First-principles data

TiMnCuBe3 (No. 160), transition: Curie / r2SCAN linear response / MFA Curie temperature from linear-response J_ij: 1555 K / Weiss constant θ from linear-response J_ij: 1555 K / magnon band width W_mag (linear-response method): 504 meV / spin-wave stiffness D from linear response: 1906 meV Å²